Computed values

Formula	Symmetry	Case	Functional	Remark	Result
Nd/Al co-doped CaTiO₃ perovskite (1 Nd replacing Ca and 1 Al replacing Ti per 8 f.u.)	-	single quasi-random supercell, zero stress	DFT (LDA)	not checked against measurements; the perovskite cell's tilts and polarity may come from its cation order	formation energy relative to 0.875 perovskite CaTiO₃ + 0.125 perovskite NdAlO₃ 24.0 meV per formula unit
amorphous mixed oxide of indium, gallium and zinc in the atomic proportions 2:3:1	-	O atom (bonded to 1 In and 2 Ga at 1.84 to 2.13 Å), defect-free, melt-quenched sample 5	HSE06 on r²SCAN geometries	such values missed their lab check; a learned potential made the glass	nuclear quadrupole coupling constant C_Q of ¹⁷O 4.88 MHz
amorphous mixed oxide of indium, gallium and zinc in the atomic proportions 1:1:4	-	Zn atom (bonded to 4 O at 1.93 to 2.01 Å), defect-free, melt-quenched sample 6	DFT-r2SCAN	such values missed their lab check; a learned potential made the glass	⁶⁷Zn quadrupole coupling constant (C_Q) 15.2 MHz; asymmetry parameter of the nuclear quadrupole interaction 0.81
α-cristobalite SiO₂(101) with 4.9 Q³ silanols/nm²	-	O atom (in C8H24N4O3Ta; bonded to H and O) of the adsorbed product of the step O-Ta(NMe2)4* + O3 → O-Ta(NMe2)3(NMeCH2-OOOH)* (earlier: Ta(NMe2)5 binds at O-H and loses NMe2 as HNMe2), adsorbed at an areal density of 0.61/nm²	r²SCAN on r²SCAN+rVV10 geometries	the product may have lower forms; less sure, as electrons probably drifted into a level that the hole pulls down	Bader charge on O in the core-hole state, including the charge of the hole -0.45 e; number of electrons gained by the adsorbate on core-hole formation from Bader analysis, which overestimates the charge transfer 0.08
hydroxylated α-Al₂O₃(0001) with a bridging OH density of 15.3 nm⁻²	-	band of the skeletal bend at CH bonded to two C and Ru (mixed with the antisymmetric Ru-C stretch of CH bonded to two C and Ru; one mode per cell) at the reacting site after the step O-H* + Ru(EtCp)2 → O-Ru(EtCp)* + EtCpH, 1.4 nm² surface cell	r²SCAN+rVV10	the product may have lower forms	participation of the named motion in the band 53 %
TiSi₂	No. 70	Ca diffusing by the vacancy mechanism, substituting for Si, as a complex with a vacant Si site, axes ordered a < b < c	RPBE on r²SCAN geometries	not checked against measurements; activation energies built on it missed their lab check	Em along [11̄0] 1.70 eV; upper bound on the 3D migration barrier 1.76 eV; peak energy of the highest impurity–vacancy exchange step, measured from the most strongly bound impurity–vacancy pair 1.70 eV
Cu	No. 225	Y at a substitutional site (Y(Cu))	RPBE on r²SCAN geometries	not checked against measurements	solution energy of Y relative to bulk Y 0.58 eV
lone strontium atom on a free-standing one-layer 1T-PtSe₂ membrane with two Se vacancies, one in each face and as near each other as possible	-	as-landed position, N_sheet = 46 with PBC	HSE06+rVV10 on r²SCAN+rVV10 geometries	-	energy of the highest occupied state referenced to the atom-side vacuum level -5.00 eV; LUMO energy referenced to vacuum at the atom-bearing face -4.10 eV
NH₂/H-terminated Si(100)-(2×1) (one of each per dimer, all NH₂ on the same side of the dimer row)	-	reaction N-H* + Sn(NMe2)4 → N-Sn(NMe2)3* + HNMe2 (first ligand exchange), cell area 1.18 nm²	r²SCAN+rVV10	-	ΔZPE (adsorbed reactants → transition state) -0.09 eV; ΔZPE (separated reactants → transition state) -0.08 eV; change in zero-point energy upon adsorption, before any reaction 0.01 eV; zero-point vibrational energy (ZPVE) correction to the energy of reaction, from separated reactants to separated products 0.00 eV
A-La₂O₃	-	Pd interstitial (Pdᵢ)	DFT-r2SCAN	-	nearest-neighbour Pd–O distance, charge state -2 2.63 angstrom
reaction of Nb(CH₃O)₃F₂ with CH₃OH to form Nb(CH₃O)₄F and HF in the gas phase	-	-	r²SCAN-D4//ωB97X-D3(BJ)	the same calculation in ωB97M-V missed its lab check on transition metals' reaction enthalpies	H(products) − H(reactants) at 298 K 29.7 kJ mol⁻¹
amorphous ternary oxide containing indium and zinc in a mole ratio of 2 to 1	-	O atom (bonded to 2 In and 2 Zn; 2.40 Å from the defect) at interstitial H (charge -1; as a hydroxyl; nearest metals Zn at 2.5 Å, Zn at 2.7 Å, In at 2.7 Å, In at 3.0 Å and In at 3.0 Å)	LAK on r²SCAN geometries	such values missed their lab check; a learned potential made the glass; the structure isn't a minimum in HSE06; it may ionize in a larger cell; metals trap two of the electrons, and in HSE06 such forms are almost never as stable as charge +1; includes a lasting rearrangement of the glass	nuclear quadrupole coupling constant C_Q of ¹⁷O 2.71 MHz